{"formula": "SrNiCuSi", "sg": "R3m", "case": "(11-20) facet, 8.1 Å thick", "xc": "HSE06 hybrid DFT", "calculated band gap [eV]": 0.00}
{"formula": "HfTiCrIr", "sg": "I4/mmm", "xc": "PBEsol+SOC", "calculated band gap [eV]": 0.00}
{"formula": "CsTlCu2Ti2Se6", "sg": "Pm", "xc": "BEEF-vdW", "calculated band gap [eV]": 0.20}
{"formula": "ordered PbS0.25Se0.75", "sg": "C2/m", "case": "(010) facet, 4.3 Å thick", "xc": "HSE06 hybrid DFT", "calculated band gap [eV]": 2.22}
{"formula": "TiCo2Si", "case": "slab model of the (110) surface, thickness of about 8 Å, with substitution of the outermost Co by Ni", "xc": "HSEsol", "calculated band gap [eV]": 0.00}
{"formula": "Pd3Te4", "sg": "C2/m", "xc": "HSE06 hybrid DFT", "calculated band gap [eV]": 0.00, "experimental value": "Pd1.5Te2 (alloy): band gap 0 eV (a metal, no gap)"}
{"formula": "TaCrAlC", "case": "(10-10) film, about 8 Å thick (on the ordered crystal's own axes)", "xc": "PBEsol+DMFT", "calculated band gap [eV]": 0.00}
{"formula": "Nb2O5", "sg": "C2/m", "xc": "PBEsol+SOC", "remark": "doubtful: a label or description may not fit the structure that was computed", "calculated band gap [eV]": 2.67, "experimental value": "Nb2O5 (amorphous): band gap 3.4 eV"}
{"formula": "FrZnBi", "case": "(11-20) film, about 9 Å thick, with P for the outermost Bi", "xc": "HSE06 hybrid DFT", "calculated band gap [eV]": 1.44}
{"formula": "CrZrCN", "sg": "R3m", "case": "(11-20) facet, 7.9 Å thick", "xc": "HSE12s", "remark": "not the ground state", "calculated band gap [eV]": 0.00}
{"formula": "CdSn3At8", "sg": "Pm", "xc": "HSE06 hybrid DFT", "calculated band gap [eV]": 1.71}
{"formula": "Sc3O", "sg": "R-3c", "case": "(10-10) facet, 6.4 Å thick", "xc": "DFT (PBEsol)", "calculated band gap [eV]": 0.00}
{"formula": "IrRh2Ni2Al5", "sg": "R3m", "xc": "HSE12s", "calculated band gap [eV]": 0.00}
{"formula": "Sr6HfO8", "sg": "Fm-3m", "xc": "DFT (PBEsol)", "calculated band gap [eV]": 3.64}
{"formula": "Pd2AgSn4", "sg": "C2/m", "xc": "DFT (PBEsol)", "calculated band gap [eV]": 0.00}
{"formula": "Sr4Se3Te", "sg": "Pmmm", "xc": "WC", "calculated band gap [eV]": 1.90}
{"formula": "ZrTi3Pt4Pd8", "sg": "I4/mmm", "xc": "WC", "calculated band gap [eV]": 0.00}
{"formula": "rubidium calcium chloride (RbCaCl3)", "sg": "P4/mbm", "case": "(100) facet, 11.1 Å thick", "xc": "DFT-LDA", "calculated band gap [eV]": 4.57}
{"formula": "Ca3Ga4Al2", "sg": "C2/m", "case": "(010) facet, 4.4 Å thick", "xc": "HSE06 hybrid DFT", "calculated band gap [eV]": 0.00}
{"formula": "Sn6Se11S", "sg": "Cm", "xc": "rev-vdW-DF2", "calculated band gap [eV]": 0.37}
{"formula": "AgBS2", "case": "slab model of the (100) surface, ~13 Å thick, indexed on the ordered crystal's axes, outermost S replaced by O", "xc": "DFT (PBEsol)", "calculated band gap [eV]": 1.44}
{"formula": "Zr3MoAl2N2", "sg": "P3m1", "case": "(11-20) surface, 4.8 Å film", "xc": "HSE06 hybrid DFT", "calculated band gap [eV]": 0.00}
{"formula": "Sr2PbSnO6", "sg": "P21/c", "case": "(010) surface, 5.9 Å film", "xc": "HISS", "calculated band gap [eV]": 3.34}
{"formula": "Hf2CoAu", "sg": "P21/m", "case": "(100) facet, 10.0 Å thick", "xc": "r2SCAN meta-GGA", "calculated band gap [eV]": 0.00}